DFT results

amorphous InGaZnO4 (cooled at 270 K/ps), O vacancy holding one H (charge +1)
functional: r²SCAN
remark: not checked against measurements; a learned potential made the glass; without the cell's charged background, about 0.2 eV higher per unit of positive charge; with the core hole its sign may differ; some sites include a lasting rearrangement of the glass
initial-state O 1s core-level shift (CLS) in binding energy versus the same atoms in the pristine host, averaged first over O within a 4 Å radius of the defect and then over 24 defect sites: 0.11 eV
initial-state O 1s binding energy shift (averaged over O atoms within 4 Å of the defect, relative to the same atoms in the defect-free structure, minimum of 24 sites): -0.24 eV
initial-state O 1s core-level shift (CLS) in binding energy, averaged over O within a 4 Å radius of the defect versus the same atoms in the pristine host, highest among 24 defect sites: 0.34 eV